Calculated properties

reconstructed bare m-HfO2 (001) doped with S on O sites (11.4 nm⁻²), recoil ejection of S from the surface, kick along the outward normal to the S atom, which has 6 S-Hf bonds to the surface and lies 1.84 Å below the highest atom, 1.06 nm² cell at 0 K / r2SCAN+rVV10 on r2SCAN geometries (remark: not checked against measurements) / frozen-atom removal energy (to take neutral S far away with every atom frozen) 6.87 eV
Si0.5Ge0.5 (100) (2×1) dimer-reconstructed surface, one H per dimer atom, with 19.6 extra O/nm², recoil ejection of OH from the surface, kick along the outward normal to the group OH as a whole, which has 1 O-Si bond to the surface and whose O lies 1.43 Å below the highest atom, 1.22 nm² cell at 0 K / PBEsol on r2SCAN geometries (remark: not checked against measurements) / frozen-atom removal energy (to take neutral OH far away with every atom frozen) 6.14 eV
hydroxylated anatase TiO2(001), with 4.7 terminal OH per nm², recoil ejection of O from the surface, kick along the outward normal to the O atom, which has 2 O-Ti bonds to the surface and lies 1.62 Å below the highest atom, 1.28 nm² cell at 0 K / HSE06 on r2SCAN geometries (remark: not checked against measurements) / frozen-atom removal energy (to take neutral O far away with every atom frozen) 8.34 eV